Calculated properties

optB88-vdW predicts that Al3Sc2YN6 (Cm) (remark: doubtful: it includes the strain energy of another functional's geometry) has an E_form of -1.78 eV/atom.
DFT-PBE gives Ta2CN (Pmmm) (Pmmm ordering) an E_form of -0.77 eV/atom.
PBE+D3(BJ) gives 3R-WS2 (R3m) an E_form of -0.96 eV/atom. As measured, WS2 (P63/mmc) has a formation enthalpy of -62 kcal/mol (298 K).
DFT (LDA) gives HfSi5N8 (R-3m) (remark: doubtful: it includes the strain energy of another functional's geometry) an E_form of -1.23 eV/atom.
PET-MAD-S 1.6 (machine-learned potential) gives TiMoSi4 (Amm2) an E_form of -0.35 eV/atom.
PET-OMAD-S (machine-learned potential) gives AgPt (P4/mmm) an E_form of 0.07 eV/atom.
DFT (LDA) gives Pb2NbSnO6 (I4mm) (remark: doubtful: it includes the strain energy of another functional's geometry) an E_form of -1.97 eV/atom.
DFT-PBE predicts that CsSrI3 (Pm-3m) has an E_form of -1.76 eV/atom.